## TaNbMn2 in Fm-3m
DFT-r2SCAN results
plasma frequency: 4.90 eV
RMS Fermi velocity: 7.21 ×10⁵ m/s
λ × ρ0: 15.1 ×10⁻¹⁶ Ω m²